half-Heusler LiCdAs (temperature: 300, grain: 50) was studied in Boltzmann equation in PET-MAD, on a structure that the potential relaxed and DFT didn't, where its MLIP-BTE fraction of phonon thermal conductivity arising from intermode tunneling at 300 K equals 1 %, its 4-phonon scattering normalised by total scattering for heat-transporting modes at 300 K (phonon Boltzmann equation, MLFF) equals 22 %, its phonon mean-free-path at a normalised accumulated thermal conductivity of 0.5 at 300 K (Peierls–Boltzmann equation, ML interatomic potential) equals 139.7 nm, its 300 K lattice thermal conductivity (LTC) along a from the Peierls–Boltzmann equation using a machine-learned potential equals 6.58 W m⁻¹ K⁻¹, its phononic thermal conductivity κ_ph parallel to the crystallographic b axis at 300 K from the BTE with a machine learning potential (MLP) equals 6.58 W m⁻¹ K⁻¹ and its κ_L,c(300 K) from MLIP + phonon BTE equals 6.58 W m⁻¹ K⁻¹.
BiAsO4 [I41/amd] (temperature: 300) was studied in Boltzmann equation in PET-OMAD, on a structure that the potential relaxed and DFT didn't, where its MLIP-BTE fraction of phonon thermal conductivity arising from intermode tunneling at 300 K equals 9 %, its 4-phonon scattering normalised by total scattering for heat-transporting modes at 300 K (phonon Boltzmann equation, MLFF) equals 12 % and its phonon mean-free-path at a normalised accumulated thermal conductivity of 0.5 at 300 K (Peierls–Boltzmann equation, ML interatomic potential) equals 16.8 nm.
samarium arsenate (SmAsO₄) [P6₂22] (temperature: 300) was studied in Boltzmann equation in PET-OMat, on a structure that the potential relaxed and DFT didn't, where its MLIP-BTE fraction of phonon thermal conductivity arising from intermode tunneling at 300 K equals 24 %, its 4-phonon scattering normalised by total scattering for heat-transporting modes at 300 K (phonon Boltzmann equation, MLFF) equals 10 % and its phonon mean-free-path at a normalised accumulated thermal conductivity of 0.5 at 300 K (Peierls–Boltzmann equation, ML interatomic potential) equals 8.7 nm.
anti-PbCl2-type cesium selenide (temperature: 300) was studied in Boltzmann equation in PET-MAD, on a structure that the potential relaxed and DFT didn't, where its MLIP-BTE fraction of phonon thermal conductivity arising from intermode tunneling at 300 K equals 30 %, its 4-phonon scattering normalised by total scattering for heat-transporting modes at 300 K (phonon Boltzmann equation, MLFF) equals 21 % and its phonon mean-free-path at a normalised accumulated thermal conductivity of 0.5 at 300 K (Peierls–Boltzmann equation, ML interatomic potential) equals 3.6 nm.
Within Boltzmann equation in PET-MAD, on a structure that the potential relaxed and DFT didn't, NaIrS₂ [R3̄m] (temperature: 300) is found to have a MLIP-BTE fraction of phonon thermal conductivity arising from intermode tunneling at 300 K of 1 %, a 4-phonon scattering normalised by total scattering for heat-transporting modes at 300 K (phonon Boltzmann equation, MLFF) of 11 % and a phonon mean-free-path at a normalised accumulated thermal conductivity of 0.5 at 300 K (Peierls–Boltzmann equation, ML interatomic potential) of 58.8 nm.
Within Boltzmann equation in PET-MAD, on a structure that the potential relaxed and DFT didn't, chernovite (yttrium arsenate) (temperature: 300) is found to have a MLIP-BTE fraction of phonon thermal conductivity arising from intermode tunneling at 300 K of 3 %, a 4-phonon scattering normalised by total scattering for heat-transporting modes at 300 K (phonon Boltzmann equation, MLFF) of 6 % and a phonon mean-free-path at a normalised accumulated thermal conductivity of 0.5 at 300 K (Peierls–Boltzmann equation, ML interatomic potential) of 35.9 nm.
Li2Ba2CeO5 [C2/m] (temperature: 300) was studied in Boltzmann equation in PET-OMat, on a structure that the potential relaxed and DFT didn't, where its MLIP-BTE fraction of phonon thermal conductivity arising from intermode tunneling at 300 K equals 10 %, its 4-phonon scattering normalised by total scattering for heat-transporting modes at 300 K (phonon Boltzmann equation, MLFF) equals 12 % and its phonon mean-free-path at a normalised accumulated thermal conductivity of 0.5 at 300 K (Peierls–Boltzmann equation, ML interatomic potential) equals 12.4 nm.
Within Boltzmann equation in PET-MAD, on a structure that the potential relaxed and DFT didn't, calcium thiogallate (CaGa₂S₄) [Cccm] (temperature: 300) is found to have a MLIP-BTE fraction of phonon thermal conductivity arising from intermode tunneling at 300 K of 8 %, a 4-phonon scattering normalised by total scattering for heat-transporting modes at 300 K (phonon Boltzmann equation, MLFF) of 9 % and a phonon mean-free-path at a normalised accumulated thermal conductivity of 0.5 at 300 K (Peierls–Boltzmann equation, ML interatomic potential) of 15.2 nm.